When Cs₄CuCrF₈ [#140] is calculated with PBE+U, the volume is 20.6 Å³ per atom.